DFT results

zinc-blende AlP, biaxially strained by -0.8% in the (111) plane by GFN1-xTB (tight binding) → E_strained − E_unstrained 1.330 meV/atom, average in-plane stress (σxx + σyy)/2 (tensile > 0) -1.268 GPa
Cd3Zn3S4Se2 (P3m1), -1% biaxial strain in the (0001) plane by PET-MAD-S 1.6 (machine-learned potential) → E_strained − E_unstrained 1.532 meV/atom, average in-plane stress (σxx + σyy)/2 (tensile > 0) -1.056 GPa